Computed values

Crystal & System & Theory & Remark & Result \\
\hline
amorphous SiO2 with 4.1 OH per nm² & reaction Ru(tmm)(CO)3 → Ru(tmm)(CO)2* + CO (Ru(tmm)(CO)3 = tricarbonyl(trimethylenemethane)ruthenium) at a full inhibitor layer of butyltrihydroxysilane (bound by Si(nBu)(OH)3 + H* → SiC4H11O2* + H2O; 2.8 per nm²), less one molecule per cell,, 1.45 nm² cell & r2SCAN+rVV10 & not checked against measurements; one patch of a glass that a learned potential made; the slab has a lower form & saddle-point energy relative to the isolated reactants 1.14 eV; energy barrier with respect to the adsorbed state 1.79 eV; inhibitor-induced shift in transition-state energy (inhibited minus uninhibited surface, each at its best site) 0.10 eV; adsorbed-product state energy with respect to the isolated reactants 1.05 eV; overall energy change of reaction from isolated reactants to isolated products 1.22 eV \\
W (110), bare & reaction Hf(NMe2)4 → C8H23HfN4* + H* (by C-H scission; Hf(NMe2)4 = tetrakis(dimethylamido)hafnium) at a full inhibitor layer of C6H6 (bound by C6H6 → C6H5* + ½ H2; 2.7 per nm²), A = 1.48 nm² per cell & rev-vdW-DF2//r2SCAN+rVV10 & not checked against measurements & saddle-point energy relative to the isolated reactants 0.74 eV; energy barrier with respect to the adsorbed state 1.54 eV; inhibitor-induced shift in transition-state energy (inhibited minus uninhibited surface, each at its best site) 3.78 eV \\
Ru (0001), bare & reaction [C2H5O]* + Ru(tmm)(CO)3 → [C2H5O]Ru(tmm)(CO)2* + CO (Ru(tmm)(CO)3 = tricarbonyl(trimethylenemethane)ruthenium) at a full inhibitor layer of ethanol (bound by EtOH → C2H5O* + ½ H2; 5.7 per nm²), less one molecule per cell,, A = 1.57 nm² per cell & r2SCAN+rVV10 & not checked against measurements; the top may be a constrained point on the way into the layer & saddle-point energy relative to the isolated reactants -0.11 eV \\